First-principles data

Crystal	Space group	System	Method	Remark	Result
ScNbRuRh	F-43m	neutral scandium-on-ruthenium antisite defect, 32-atom supercell, referenced to the pure elements	r²SCAN	-	formation energy 1.87 eV
Sr<sub>2</sub>FeO<sub>3</sub>(010) surface	Immm	7.6 Å thick film	HSE06	doubtful: the run may have ended in a false, metastable or unconverged electronic or spin state	calculated band gap 0.00 eV
LaNiSb	P6<sub>3</sub>/mmc	-	PBEsol+DMFT	-	calculated band gap 0.00 eV
Ni<sub>4</sub>Cu	I4/mmm	-	r²SCAN	-	volume 10.7 Å³ per atom
Hf3RhCo2	P4/mmm	(101) surface, 11.9 Å film	N12	-	net magnetic moment 0.21 μB per atom
CuFe2S3	Pnma	(010) surface, 4.8 Å film	HSE06	doubtful	calculated smallest direct gap 0.521 eV
beta-SeO2	Pmc21	Ag substituting for Se (site 2 of 2), 1 in 8	r2SCAN+rVV10	-	mean distance from the doped site to its 3 nearest neighbours 2.143 Å; change in volume per atom 10.47 %
orthorhombic perovskite KNbO<sub>3</sub>	-	-	PBEsol	-	mean electron effective mass 0.47 electron masses
CuAgZnSiS<sub>2</sub>Te<sub>2</sub>	C2	-	r²SCAN	-	formation energy -0.36 eV per atom
Ti<sub>4</sub>ZnN<sub>3</sub>	P6<sub>3</sub>/mmc	zinc-site aluminum, Al doping level: 12.5%	r²SCAN	-	density of states within about 0.4 eV of the Fermi level 0.431 states/eV per atom
Pt3Cu7	C2/m	(010) surface, 5.6 Å film	PBEsol	-	surface energy 2.05 J/m²
W<sub>3</sub>MoS<sub>2</sub>Se<sub>6</sub>	P-6m2	sulfur-site arsenic, 1 out of 6	HSE06+D3(BJ)	-	calculated widest gap near the Fermi level 0.386 eV; calculated gap between filled and empty levels 0.000 eV
Nb<sub>5</sub>C<sub>4</sub>N	R-3m	neutral nitrogen-on-carbon antisite defect (site 2 of 2), 40-atom supercell	r²SCAN	-	density of states within about 0.4 eV of the Fermi level 0.376 states/eV per atom
CuSO4	-	neutral Cu vacancy in a sheet, 24-atom cell	WC	-	calculated widest gap near the Fermi level 4.165 eV; calculated gap between filled and empty levels 0.407 eV
Co<sub>2</sub>AlSi<sub>2</sub>	P-3m1	silicon-site antimony, 1 out of 18	r2SCAN+SOC	-	density of states within about 0.4 eV of the Fermi level 0.301 states/eV per atom
1T-SiTe<sub>2</sub>	-	silicon-site rhenium, Re doping level: 25%	r2SCAN+rVV10	-	density of states within about 0.4 eV of the Fermi level 0.615 states/eV per atom
U2Ni2Sn	P4/mbm	(100) surface, 10.0 Å film	PBEsol	-	mean distance to the nearest neighbour 2.558 Å; distance between the film's outermost nuclei 8.039 Å; shortest distance between two atoms 2.491 Å
Ta2RuNiSi2	R3m	-	HISS	-	mean electron effective mass 0.55 electron masses
EuCdPb	P63mc	(11-20) surface, 10.0 Å film	HSEsol	doubtful	density of states within about 0.2 eV of the Fermi level 0.164 states/eV per atom
NdSBr	P2<sub>1</sub>/c	-	r²SCAN	-	net magnetic moment 1.00 μB per atom
RuHfPb2O6(100)	I4/m	11.3 Å thick layer	r²SCAN	-	electron affinity 4.53 eV
YBiO<sub>2</sub>I<sub>2</sub>	-	iodine-site tellurium (next to 1 Bi, 4 I, 4 O and 4 Y) in a sheet, 1 out of 8	WC	doubtful	work function 5.86 eV
Fe3PtNi8	P2/m	-	HSE06	-	density of states within about 0.4 eV of the Fermi level 0.264 states/eV per atom; spin polarisation near the Fermi level -28.48 %; largest spin moment on one atom 3.566 μB
B20 PdGa(001) surface	-	12.2 Å thick film	HSE06	-	work function 4.45 eV